Calculated properties

r2SCAN+rVV10 run on Bi6Sn4Te5 (space group P-3m1, no. 164) finished: bulk modulus B0 = 36 GPa
r2SCAN run on MoNb2Se6V (space group P6322, no. 182) finished: bulk modulus B0 = 74 GPa
r2SCAN run on tin dibromide (space group P-3m1, no. 164) finished: bulk modulus B0 = 10 GPa
r2SCAN+rVV10 run on Cd4SeS3 (space group Pmn21) finished: bulk modulus B0 = 61 GPa